Simulation summary

bare (0001) surface of α-Al$_2$O$_3$, Cl atom (bonded to P; one of 3 alike) of intact adsorbed PCl3, at a coverage of 0.73/nm² by r2SCAN on r2SCAN+rVV10 geometries (remark: at best metastable, as a reacted form is lower; less sure, as electrons probably drifted into a level that the hole pulls down) -> Bader charge of Cl with the core hole (hole charge included) 0.10 e, number of electrons gained by the adsorbate on core-hole formation from Bader analysis, which overestimates the charge transfer 0.19
dissociation of adsorbed N$_2$H$_4$ into 2 adsorbed NH$_2$ on Ir(211) at a Cp precoverage of 1.6 nm⁻², in-plane cell area 1.82 nm² by rev-vdW-DF2 (remark: this method missed its lab check on clean surfaces' barriers; the clean surface's cell may differ in width) -> transition-state energy relative to that on the clean surface, both referenced to the gas phase 0.45 eV
AuAl$_2$ (purple gold) in Fm$\bar{3}$m, Rh on the Al site (RhAl) by r2SCAN -> partial charge on rhodium from Bader analysis -0.42 e, atomic magnetic moment of rhodium 0 μB, relaxation volume -0.5 Å³, shortest Rh-Au interatomic distance 2.69 Å, shortest Rh-Al interatomic distance 2.93 Å
NiSi (nickel monosilicide) in Pnma, random distribution of Mo on the Ni sublattice, 6.2 defects per 100 lattice sites, i.e. 12% of the Ni sublattice, static lattice, directionally averaged by LDA + Kubo-Greenwood on PBEsol geometries (remark: a cell changed shape, which a film might not allow) -> ρ$_0$ 159 micro-ohm cm, residual electrical resistivity normalized by defect concentration 25 μΩ cm per % of sites
reaction NiCp(NO)(g) + 2/3 Si3H8(g) → NiSi2(s) + 1/3 CpH(g) + 2/3 C2H2(g) + HCN(g) + CO(g) + 3 H2(g) by CCSD(T) with measured sublimation enthalpies and rev-vdW-DF2's formation energy of the solid -> ΔH(298 K) of reaction -1.06 eV
reaction Al(C$_2$H$_5$)$_3$* → Al(C$_2$H$_5$)$_2$* + C$_2$H$_5$* on the Al/Rh termination of RhAl(110) precovered by Cl at 5.9 per nm², in-plane cell area 1.01 nm² by optB88-vdW//rev-vdW-DF2 (remark: the same calculation in rev-vdW-DF2 missed its lab check on clean surfaces' barriers; the saddle has no imaginary mode on a rigid slab; the layer rearranges into a higher form than its reference, and a lower one may exist; it binds differently on the clean surface) -> transition-state energy relative to that on the clean surface, both referenced to the gas phase 0.55 eV
wurtzite-type Zn$_{0.67}$Mg$_{0.33}$O containing Ga at 8.33% of cation sites and charge-balancing cation vacancies at 4.17% of cation sites, unstressed, one Zn$_{26}$Mg$_{16}$Ga$_4$O$_{48}$ SQS, +P to −P along the lowest unconstrained path located, 48 f.u. switched by HSE06 on r2SCAN+rVV10 geometries -> theoretical bandgap (at the transition state) 2.90 eV
the gas-phase protolysis PtF6 + N2H4 → Pt(NH2NH)F5 + HF by r2SCAN-D4//ωB97X-D3(BJ) (remark: the same calculation in ωB97M-V missed its lab check on transition metals' reaction enthalpies; a species has a lower, rearranged form; strong spin-orbit coupling is left out) -> heat of reaction ΔH at 298 K -275.1 kJ/mol
hydroxylated monoclinic HfO$_2$ ($\bar{1}$11) facet with 2.3 terminal OH and 2.3 μ-OH groups per nm², Cl atom (bonded to Nb, and to Hf of the surface; Cl-Nb 2.51 Å, Cl-surface Hf 2.61 Å) of intact adsorbed NbCl5, at a coverage of 0.76/nm² by HSE06 ΔSCF on r2SCAN+rVV10 geometries (remark: not checked against measurements; a bond of the surface opens) -> Cl 2p3/2 core-electron binding-energy shift relative to molecular NbCl$_5$ in the gas phase, Cl bound to Nb, mean over 5 atoms -1.75 eV
amorphous In-Ga-Zn-O (In:Ga:Zn = 5:1:6), O atom (bonded to 2 In and 1 Zn; 3.93 Å from the defect) at an O vacancy holding two H (charge 0; as two H on metals; the missing O was bonded to 4 Zn; nearest metals Zn at 1.9 Å, Zn at 1.9 Å, Zn at 1.9 Å, Zn at 2.2 Å and Ga at 3.5 Å) by r2SCAN (remark: not checked against measurements; a learned potential made the glass; with the core hole its sign may differ) -> initial-state O 1s core-level binding energy shift relative to the O average in the defect-free film -0.28 eV, initial-state O 1s core-level binding energy shift relative to the same atom in the defect-free structure 0.00 eV
amorphous InZnO_x (In/Zn = 1/3), Zn atom (bonded to 4 O; to 5 O without the defect; 3.69 Å from the defect) at an O vacancy (charge 0; the missing O was bonded to 1 In and 3 Zn; nearest metals Zn at 1.5 Å, Zn at 1.5 Å, In at 2.1 Å, Zn at 2.5 Å and Zn at 3.0 Å) by r2SCAN (remark: not checked against measurements; a learned potential made the glass; it may ionize in a larger cell; with the core hole its sign may differ) -> initial-state Zn 1s core-level binding energy shift relative to the Zn average in the defect-free film 0.41 eV, initial-state Zn 1s core-level binding energy shift relative to the same atom in the defect-free structure 0.05 eV
Ga$_2$O$_3$ in the amorphous phase, Ga atom (bonded to 5 O at 1.83 to 2.03 Å), defect-free, melt-quenched sample 5 by r2SCAN (remark: such values missed their lab check; a learned potential made the glass) -> ⁷¹Ga NMR quadrupolar coupling parameter C_Q 14.4 MHz, electric-field-gradient (EFG) asymmetry η 0.83